Computed values

r²SCAN gives CSi in F-43m, cubic (in compression along [111], other stresses relaxed) a compressive Cauchy stress at a compressive strain of 24% of 136.7 GPa, a compressive Cauchy stress at a compressive strain of 26% of 135.3 GPa and a compressive Cauchy stress at a compressive strain of 28% of 115.3 GPa.
HSE06 (relaxed in HSE06) gives a-In-Ga-Mg-O (In:Ga:Mg = 1:1:1) containing an H_i defect (mean over samples) (remark: a learned potential made the glass; the activation energy is too high, to judge by measurements on In-Ga-Zn oxides) a percolation threshold energy for long-range hopping above the most stable site, charge state +1 of 1.49 eV.